First-principles data

Formula  Symmetry  Case  Theory  Mean distance to the nearest neighbour [Å]  Shortest distance from O to its first shell of neighbours [Å]  Longest distance from O to its first shell of neighbours [Å]
Y2O2BrI  #99  [110]–[001] shear strain: +4.5%  HSE06+D3  2.556  2.221  2.224